{"compound": "Rh2GaGe", "space_group": "Fm-3m", "method": "DFT-LDA", "calculated energy band gap [eV]": 0.00}
{"compound": "In2Pd3AgAu2", "space_group": "C222", "method": "r2SCAN meta-GGA", "lowest Γ-point phonon frequency excluding acoustic modes (imaginary reported as negative) [1/cm]": 45.62}
{"compound": "Pb3Sn3Si2", "space_group": "P3m1", "method": "HSE06 hybrid DFT", "density of electronic states g(E) within roughly 0.2 eV on either side of the Fermi level [states/eV per atom]": 0.158}
{"compound": "Ga4Pb3CaO10", "space_group": "P1", "method": "SevenNet-0 (machine-learned potential)", "remark": "without LO-TO splitting", "ω_max(Γ) [1/cm]": 692}